bare Pt(111), surface Pt atom (bonded to 9 Pt, and to N of the adsorbate; 0.2 Å above the adsorbate-free surface's top heavy atom) beside intact adsorbed pyridine, coverage 0.94 per nm² | r²SCAN ΔSCF on r²SCAN+rVV10 geometries (remark: its lab check passed, but had no case like this) | Pt 4f7/2 BE (vs. E$_{F}$, one-point calibration to experiment) 71.19 eV | Pt 4f7/2 chemical shift referenced to the substrate's own Pt 4f7/2 line 0.13 eV | ΔBE_initial(Pt 4f7/2) vs. substrate peak -0.06 eV | ΔBE_final(Pt 4f7/2) vs. substrate peak 0.19 eV